Simulation summary

formula  space group  functional  remark  result
AcZr5Ga3  Pbcm  r2SCAN  the magnetic order is undecided  maximum on-site magnetic moment 0.17 μ_B; μ_0M 0.01 T; abs((N_↑ − N_↓)/(N_↑ + N_↓)) at E_F 5 %; energy advantage of parallel spin alignment over the best alternative arrangement 3 meV per magnetic atom
Zr3MnCo2O  Fd-3m  r2SCAN  -  maximum on-site magnetic moment 3.19 μ_B; μ_0M 0.48 T; abs((N_↑ − N_↓)/(N_↑ + N_↓)) at E_F 1 %; energy advantage of parallel spin alignment over the best alternative arrangement 66 meV per magnetic atom
KMn3CuAs3  P4/nmm  r2SCAN  -  maximum on-site magnetic moment 3.87 μ_B; μ_0M 0.00 T; abs((N_↑ − N_↓)/(N_↑ + N_↓)) at E_F 0.00 %; energy advantage of parallel spin alignment over the best alternative arrangement -289 meV per magnetic atom
K2OsNbO6  Fm-3m  r²SCAN+rVV10  -  maximum on-site magnetic moment 1.06 μ_B; μ_0M 0.00 T; abs((N_↑ − N_↓)/(N_↑ + N_↓)) at E_F 0.00 %; energy advantage of parallel spin alignment over the best alternative arrangement -187.7 meV per magnetic atom
YFe3Co2  P6/mmm  r²SCAN+rVV10  -  maximum on-site magnetic moment 2.82 μ_B; μ_0M 1.46 T; abs((N_↑ − N_↓)/(N_↑ + N_↓)) at E_F 53 %; energy advantage of parallel spin alignment over the best alternative arrangement 171 meV per magnetic atom
MnIrAs  F-43m  r2SCAN  -  maximum on-site magnetic moment 3.47 μ_B; μ_0M 0.72 T; abs((N_↑ − N_↓)/(N_↑ + N_↓)) at E_F 55 %; energy advantage of parallel spin alignment over the best alternative arrangement 41.3 meV per magnetic atom
MgV2Se4  I-4m2  r²SCAN+rVV10  -  maximum on-site magnetic moment 1.88 μ_B; μ_0M 0.30 T
Sc3RhB2  Pmmm  r2SCAN  the magnetic order is undecided  maximum on-site magnetic moment 0.73 μ_B; μ_0M 0.00 T; abs((N_↑ − N_↓)/(N_↑ + N_↓)) at E_F 0.00 %; energy advantage of parallel spin alignment over the best alternative arrangement -1 meV per magnetic atom
CaFeScO4  Pnma  r²SCAN+U  -  maximum on-site magnetic moment 3.72 μ_B; μ_0M 0.00 T; energy advantage of parallel spin alignment over the best alternative arrangement -7 meV per magnetic atom
CeFe2BeB5  Imm2  r2SCAN  -  maximum on-site magnetic moment 1.79 μ_B; μ_0M 0.00 T; abs((N_↑ − N_↓)/(N_↑ + N_↓)) at E_F 0.00 %; energy advantage of parallel spin alignment over the best alternative arrangement -33 meV per magnetic atom
NaBaTaVO6  P4/nmm  r2SCAN  -  maximum on-site magnetic moment 0.75 μ_B; μ_0M 0.00 T; energy advantage of parallel spin alignment over the best alternative arrangement -4 meV per magnetic atom
Ni2Au  Immm  r2SCAN  the magnetic order is undecided  maximum on-site magnetic moment 0.75 μ_B; μ_0M 0.00 T; abs((N_↑ − N_↓)/(N_↑ + N_↓)) at E_F 0.00 %; energy advantage of parallel spin alignment over the best alternative arrangement -3 meV per magnetic atom
Ag3Ni2O6  P6_3/mcm  r2SCAN  -  maximum on-site magnetic moment 0.11 μ_B; μ_0M 0.09 T; abs((N_↑ − N_↓)/(N_↑ + N_↓)) at E_F 96 %; energy advantage of parallel spin alignment over the best alternative arrangement 18 meV per magnetic atom
Bi2FeO5  Cmc2_1  r²SCAN+U+rVV10  -  maximum on-site magnetic moment 3.14 μ_B; μ_0M 0.00 T; energy advantage of parallel spin alignment over the best alternative arrangement -31 meV per magnetic atom
Mo2CoNiPt3  Cm  r2SCAN  -  maximum on-site magnetic moment 1.85 μ_B; μ_0M 0.00 T; abs((N_↑ − N_↓)/(N_↑ + N_↓)) at E_F 0.00 %; energy advantage of parallel spin alignment over the best alternative arrangement -17 meV per magnetic atom
SrCrF5  P2_12_12_1  r²SCAN+U  the magnetic order is undecided  maximum on-site magnetic moment 2.37 μ_B; μ_0M 0.00 T; energy advantage of parallel spin alignment over the best alternative arrangement -0.6 meV per magnetic atom
Zn2WO4  C222_1  r²SCAN+U  -  maximum on-site magnetic moment 0.68 μ_B; μ_0M 0.00 T
V3CrGe4  R3  r2SCAN  the magnetic order is undecided  maximum on-site magnetic moment 2.49 μ_B; μ_0M 0.00 T; abs((N_↑ − N_↓)/(N_↑ + N_↓)) at E_F 0.00 %; energy advantage of parallel spin alignment over the best alternative arrangement -3 meV per magnetic atom
CaCrSi  P4/nmm  r2SCAN  -  maximum on-site magnetic moment 3.16 μ_B; μ_0M 0.00 T; abs((N_↑ − N_↓)/(N_↑ + N_↓)) at E_F 0.00 %; energy advantage of parallel spin alignment over the best alternative arrangement -119 meV per magnetic atom
LuCu7O12  Im-3  r²SCAN+U  -  maximum on-site magnetic moment 0.86 μ_B; μ_0M 0.00 T; energy advantage of parallel spin alignment over the best alternative arrangement -235 meV per magnetic atom
MnFeF5  Immm  r²SCAN+U  -  maximum on-site magnetic moment 4.12 μ_B; μ_0M 0.00 T; energy advantage of parallel spin alignment over the best alternative arrangement -90.9 meV per magnetic atom
LaFeSnO5  P21  r²SCAN+U+rVV10  -  maximum on-site magnetic moment 3.95 μ_B; energy advantage of parallel spin alignment over the best alternative arrangement -91 meV per magnetic atom
Ti2VGa  Cmcm  r2SCAN  -  maximum on-site magnetic moment 1.84 μ_B; μ_0M 0.34 T; abs((N_↑ − N_↓)/(N_↑ + N_↓)) at E_F 52 %; energy advantage of parallel spin alignment over the best alternative arrangement 25 meV per magnetic atom
Ti3C  P4_2/mnm  r2SCAN  the magnetic order is undecided  maximum on-site magnetic moment 0.14 μ_B; μ_0M 0.13 T; abs((N_↑ − N_↓)/(N_↑ + N_↓)) at E_F 11 %; energy advantage of parallel spin alignment over the best alternative arrangement 3.7 meV per magnetic atom